Computed values

- pristine Cu(111), reaction [C4H11O3Si]H* + Ru(EtCp)2 → [C4H11O3Si]Ru(EtCp)* + EtCpH (Ru(EtCp)2 = bis(ethylcyclopentadienyl)ruthenium) at a full inhibitor layer of butyltrihydroxysilane (bound by Si(nBu)(OH)3 → SiC4H11O3* + ½ H2; 5.4 per nm²), 1.48 nm² slab cell, gas phase at 10 Pa: transition-state theory on optB88-vdW//r2SCAN+rVV10 (remark: not checked against measurements; from a constrained structure, not a true saddle; the final products' energy is unknown; the reference layer relaxed to a lower form; with estimated vibrations) log10 of the net rate per site in s⁻¹ at 150 °C, for this reaction in the absence of competing ones -70.8, log10 of the net rate per site in s⁻¹ at 250 °C, for this reaction in the absence of competing ones -57.4, log10 of the net rate per site in s⁻¹ at 350 °C, for this reaction in the absence of competing ones -48.2
- a-Al$_{2}$O$_{3}$ slab with 7.2 surface OH per nm², reaction Ru(acac)2(CO)2 → Ru(acac)2(CO)* + CO (Ru(acac)2(CO)2 = bis(acetylacetonato)dicarbonylruthenium), 2.22 nm² slab cell, gas phase at 10 Pa: transition-state theory on ωB97M-V//r2SCAN+rVV10 (remark: r2SCAN+rVV10 missed its lab check on sticking probabilities; a higher saddle may lie on the way; an unconfirmed saddle; an upper limit; one patch of a glass that a learned potential made; the slab has a lower form; with estimated vibrations) log10 of the net rate per site in s⁻¹ at 150 °C, for this reaction in the absence of competing ones -3.9, log10 of the net rate per site in s⁻¹ at 250 °C, for this reaction in the absence of competing ones -3.4, log10 of the net rate per site in s⁻¹ at 350 °C, for this reaction in the absence of competing ones -3.3, log10 of the net rate per site in s⁻¹ at 450 °C, for this reaction in the absence of competing ones -3.3
- a-SiO$_{2}$ slab with 4.1 surface OH per nm², reaction O-H* + RuCpEt(CO)2 → O-Ru(C5H5)(CO)2* + C2H6 (RuCpEt(CO)2 = dicarbonyl(cyclopentadienyl)(ethyl)ruthenium) at a full inhibitor layer of bis(dimethylamino)dimethylsilane (bound by SiMe2(NMe2)2 + H* → SiC4H12N* + C2H7N; 2.1 per nm²), less one molecule per cell,, 1.45 nm² slab cell, gas phase at 10 Pa: transition-state theory on HSE06-D3(BJ)//r2SCAN+rVV10 (remark: not checked against measurements; one patch of a glass that a learned potential made; the reference layer relaxed to a lower form; the slab has a lower form; with estimated vibrations) log10 of the net rate per site in s⁻¹ at 150 °C, for this reaction in the absence of competing ones -14.3, log10 of the net rate per site in s⁻¹ at 250 °C, for this reaction in the absence of competing ones -11.8, log10 of the net rate per site in s⁻¹ at 350 °C, for this reaction in the absence of competing ones -10.1
- a-HfO$_{2}$ slab with 6.7 surface OH per nm², reaction O-H* + InCp → O-In* + CpH (InCp = (cyclopentadienyl)indium) at a full inhibitor layer of (dimethylamino)trimethylsilane (bound by SiMe3(NMe2) + H* → SiC3H9* + C2H7N; 2.5 per nm²), less one molecule per cell,, 1.19 nm² slab cell, gas phase at 10 Pa: transition-state theory on rev-vdW-DF2//r2SCAN+rVV10 (remark: not checked against measurements; one patch of a glass that a learned potential made; with estimated vibrations) log10 of the net rate per site in s⁻¹ at 150 °C, for this reaction in the absence of competing ones -0.4, log10 of the net rate per site in s⁻¹ at 250 °C, for this reaction in the absence of competing ones -0.2, log10 of the net rate per site in s⁻¹ at 350 °C, for this reaction in the absence of competing ones -0.1
- bare W(110), reaction [C4H9S]* + Ta(NtBu)(NMe2)3 → NMe2* + [C4H9S]Ta(NtBu)(NMe2)2 (Ta(NtBu)(NMe2)3 = (tert-butylimido)tris(dimethylamido)tantalum) at a full inhibitor layer of butanethiol (bound by BuSH → C4H9S* + ½ H2; 6.1 per nm²), less one molecule per cell,, 1.48 nm² cell, gas at 10 Pa: transition-state theory on rev-vdW-DF2//r2SCAN+rVV10 (remark: not checked against measurements; from a constrained structure, not a true saddle; the final products' energy is unknown; the reference layer relaxed to a lower form; with estimated vibrations) log10 of the net rate per site in s⁻¹ at 150 °C, for this reaction in the absence of competing ones -73.8, log10 of the net rate per site in s⁻¹ at 250 °C, for this reaction in the absence of competing ones -61.0, log10 of the net rate per site in s⁻¹ at 350 °C, for this reaction in the absence of competing ones -52.3
- non-crystalline Si$_{3}$N$_{4}$ with 4.3 surface NH$_{2}$ and 4.3 surface NH per square nanometer, reaction [C8H17O3P]H* + HfCp(NMe2)3 → [C8H17O3P]Hf(C5H5)(NMe2)2* + HNMe2 (HfCp(NMe2)3 = (cyclopentadienyl)tris(dimethylamido)hafnium) at a full inhibitor layer of octylphosphonic acid (bound by OctPO3H2 + NH2* → PC8H18O3* + NH3; 4.3 per nm²), less one molecule per cell,, 1.16 nm² slab cell, gas phase at 10 Pa: transition-state theory on ωB97M-V//r2SCAN+rVV10 (remark: not checked against measurements; its edge-sharing tetrahedra may be unusually reactive; one patch of a glass that a learned potential made; the reference layer relaxed to a lower form; the slab has a lower form; with estimated vibrations) log10 of the net rate per site in s⁻¹ at 150 °C, for this reaction in the absence of competing ones -12.7, log10 of the net rate per site in s⁻¹ at 250 °C, for this reaction in the absence of competing ones -11.5, log10 of the net rate per site in s⁻¹ at 350 °C, for this reaction in the absence of competing ones -10.7
- a-MoO$_{3}$ with 4.1 OH/nm² (Mo native oxide model), reaction Mo(PhEt)2 → C16H19Mo* + H* (by C-H scission; Mo(PhEt)2 = bis(ethylbenzene)molybdenum), 1.46 nm² slab cell, gas phase at 10 Pa: transition-state theory on rev-vdW-DF2//r2SCAN+rVV10 (remark: this method missed its lab check on sticking probabilities; a higher saddle may lie on the way; a lower path may exist; one patch of a glass that a learned potential made; the product can fall back, so it assumes a further step that takes 1 s; with estimated vibrations) log10 of the net rate per site in s⁻¹ at 150 °C, for this reaction in the absence of competing ones -21.4, log10 of the net rate per site in s⁻¹ at 250 °C, for this reaction in the absence of competing ones -17.4, log10 of the net rate per site in s⁻¹ at 350 °C, for this reaction in the absence of competing ones -14.7, log10 of the net rate per site in s⁻¹ at 450 °C, for this reaction in the absence of competing ones -13.2
- disordered RuO2 layer on Ru(0001), with 3.8 OH per nm² (a model of ruthenium's native oxide), carrying the product of O-H* + MoOCl4 → O-MoOCl3* + HCl, reaction MoOCl3* + H2 → MoHCl3(OH)*, 1.57 nm² slab cell, gas phase at 10 Pa: transition-state theory on optB88-vdW//r2SCAN+rVV10 (remark: not checked against measurements; its electronic state is in doubt; one patch of a glass that a learned potential made; the product can fall back, so it assumes a further step that takes 1 s; with estimated vibrations) log10 of the net rate per site in s⁻¹ at 150 °C, for this reaction in the absence of competing ones -17.2, log10 of the net rate per site in s⁻¹ at 250 °C, for this reaction in the absence of competing ones -16.2, log10 of the net rate per site in s⁻¹ at 350 °C, for this reaction in the absence of competing ones -15.5, log10 of the net rate per site in s⁻¹ at 450 °C, for this reaction in the absence of competing ones -15.0
- AlN(0001), with NH2 on three in four of the top Al atoms and NH3 on the rest, carrying the product of RuCpEt(CO)2 → Ru(C5H5)Et(CO)* + CO, reaction Ru(C5H5)Et(CO)* + H2 → Ru(C5H5)Et(CO)(H2) (which leaves the surface, with the co-reactant's H-H bond parted), 1.00 nm² slab cell, gas phase at 10 Pa: transition-state theory on HSE06-D3(BJ)//r2SCAN+rVV10 (remark: not checked against measurements; the polar slab has an unscreened field; the precursor's own reaction is doubtful) log10 of the net rate per site in s⁻¹ at 150 °C, for this reaction in the absence of competing ones -2.3, log10 of the net rate per site in s⁻¹ at 250 °C, for this reaction in the absence of competing ones -0.9, log10 of the net rate per site in s⁻¹ at 350 °C, for this reaction in the absence of competing ones 0.1, log10 of the net rate per site in s⁻¹ at 450 °C, for this reaction in the absence of competing ones 0.8
- bare Ru(0001), reaction Hf(NMe2)4 → Hf(NMe2)3* + NMe2* (Hf(NMe2)4 = tetrakis(dimethylamido)hafnium) at a full inhibitor layer of butylsilane (bound by SiH3(nBu) → SiC4H10* + H2; 6.3 per nm²), 1.57 nm² cell, gas at 10 Pa: transition-state theory on r2SCAN+rVV10 (remark: not checked against measurements; a surface atom is drawn up, over an unknown barrier; from a constrained structure, not a true saddle; its electronic state is in doubt; the final products' energy is unknown; the inhibitors move aside, over an unknown barrier; the reference layer relaxed to a lower form; with estimated vibrations) log10 of the net rate per site in s⁻¹ at 150 °C, for this reaction in the absence of competing ones -81.3, log10 of the net rate per site in s⁻¹ at 250 °C, for this reaction in the absence of competing ones -67.1, log10 of the net rate per site in s⁻¹ at 350 °C, for this reaction in the absence of competing ones -57.3
- bare TiN(100) surface, reaction RuCpEt(CO)2 → Ru(C5H5)(CO)2* + Et* (RuCpEt(CO)2 = dicarbonyl(cyclopentadienyl)(ethyl)ruthenium) at a full inhibitor layer of bis(dimethylamino)dimethylsilane (bound by SiMe2(NMe2)2 → SiC4H12N* + C2H6N*; 1.1 per nm²), less one molecule per cell,, 1.78 nm² slab cell, gas phase at 10 Pa: transition-state theory on optB88-vdW//r2SCAN+rVV10 (remark: not checked against measurements; its electronic state is in doubt; the product can fall back, so it assumes a further step that takes 1 s; with estimated vibrations) log10 of the net rate per site in s⁻¹ at 150 °C, for this reaction in the absence of competing ones 3.7, log10 of the net rate per site in s⁻¹ at 250 °C, for this reaction in the absence of competing ones 2.7, log10 of the net rate per site in s⁻¹ at 350 °C, for this reaction in the absence of competing ones 0.3
- pristine Co(0001), reaction C6H9* + H2 → hexyne + H* at a full inhibitor layer of 3-hexyne (bound by hexyne → C6H9* + ½ H2; 3.4 per nm²), 1.47 nm² slab cell, gas phase at 10 Pa: transition-state theory on rev-vdW-DF2//r2SCAN+rVV10 (remark: r2SCAN+rVV10 missed its lab check on layers' densities and losses; a higher saddle may lie on the way; a lower path may exist; the loss may only thin the layer) log10 of the net rate per site in s⁻¹ at 150 °C, for this reaction in the absence of competing ones -2.9, log10 of the net rate per site in s⁻¹ at 250 °C, for this reaction in the absence of competing ones -0.6, log10 of the net rate per site in s⁻¹ at 350 °C, for this reaction in the absence of competing ones 1.0, log10 of the net rate per site in s⁻¹ at 450 °C, for this reaction in the absence of competing ones 2.0
- a-InGaZnO$_{4}$ slab with 6.9 surface OH per nm², reaction [C6H6N]* + Ru(tmm)(CO)3 → [C6H6N]Ru(tmm)(CO)2* + CO (Ru(tmm)(CO)3 = tricarbonyl(trimethylenemethane)ruthenium) at a full inhibitor layer of aniline (bound by aniline + OH* → C6H6N* + H2O; 4.3 per nm²), less one molecule per cell,, 1.16 nm² slab cell, gas phase at 10 Pa: transition-state theory on rev-vdW-DF2//r2SCAN+rVV10 (remark: not checked against measurements; a higher saddle may lie on the way; a spectator ligand has slipped on or left its metal; one patch of a glass that a learned potential made; the slab has a lower form; with estimated vibrations) log10 of the net rate per site in s⁻¹ at 150 °C, for this reaction in the absence of competing ones -33.5, log10 of the net rate per site in s⁻¹ at 250 °C, for this reaction in the absence of competing ones -27.3, log10 of the net rate per site in s⁻¹ at 350 °C, for this reaction in the absence of competing ones -23.0
- amorphous WO$_{3}$ surface bearing 4.1 OH groups per square nanometer, a model of the native oxide on W metal, reaction O-H* + Ru(EtCp)(NC4H4) → O-Ru(NC4H4)* + EtCpH (Ru(EtCp)(NC4H4) = (ethylcyclopentadienyl)(pyrrolyl)ruthenium), 1.46 nm² slab cell, gas phase at 10 Pa: transition-state theory on HSE06-D3(BJ)//r2SCAN+rVV10 (remark: r2SCAN+rVV10 missed its lab check on sticking probabilities; a lower path may exist; one patch of a glass that a learned potential made) log10 of the net rate per site in s⁻¹ at 150 °C, for this reaction in the absence of competing ones -11.5, log10 of the net rate per site in s⁻¹ at 250 °C, for this reaction in the absence of competing ones -6.3, log10 of the net rate per site in s⁻¹ at 350 °C, for this reaction in the absence of competing ones -4.5, log10 of the net rate per site in s⁻¹ at 450 °C, for this reaction in the absence of competing ones -3.4
- amorphous Ta$_{2}$O$_{5}$ with 4.7 OH per nm² plus the O-MoO$_{2}$Br* groups left by O-H* + MoO$_{2}$Br$_{2}$ → O-MoO$_{2}$Br* + HBr, reaction MoO2Br* + H2 → MoHO2* + HBr, 1.27 nm² slab cell, gas phase at 10 Pa: transition-state theory on optB88-vdW//r2SCAN+rVV10 (remark: not checked against measurements; one patch of a glass that a learned potential made; the adsorbed and transition states count from slightly different forms of the surface; the precursor's own reaction is doubtful; the slab has a lower form) log10 of the net rate per site in s⁻¹ at 150 °C, for this reaction in the absence of competing ones -15.0, log10 of the net rate per site in s⁻¹ at 250 °C, for this reaction in the absence of competing ones -11.7, log10 of the net rate per site in s⁻¹ at 350 °C, for this reaction in the absence of competing ones -9.4, log10 of the net rate per site in s⁻¹ at 450 °C, for this reaction in the absence of competing ones -7.8
- 4H-SiC(0001), with one H on each top Si atom, reaction Ru(dmbd)(CO)3 → Ru(dmbd)(CO)2* + CO (Ru(dmbd)(CO)3 = tricarbonyl(2,3-dimethylbutadiene)ruthenium), 0.98 nm² cell, gas at 10 Pa: transition-state theory on optB88-vdW//r2SCAN+rVV10 (remark: r2SCAN+rVV10 missed its lab check on sticking probabilities; on the hexagonally stacked one of this polytype's two terraces) log10 of the net rate per site in s⁻¹ at 150 °C, for this reaction in the absence of competing ones -12.9, log10 of the net rate per site in s⁻¹ at 250 °C, for this reaction in the absence of competing ones -10.4, log10 of the net rate per site in s⁻¹ at 350 °C, for this reaction in the absence of competing ones -8.7, log10 of the net rate per site in s⁻¹ at 450 °C, for this reaction in the absence of competing ones -7.5